First-principles data

Calculations on the (001) surface of RhIrP (P4/nmm) with RPBE yield a RPBE ΔE_ads(*H) of -0.47 eV, a RPBE ΔE_ads(*S) of -1.96 eV and a hydrogen adsorption energy minus sulfur adsorption energy calculated with the RPBE functional of 1.49 eV.
Calculations on the (100) facet of rock-salt HfN (Fm-3m) with RPBE yield a RPBE ΔE_ads(*H) of -0.41 eV.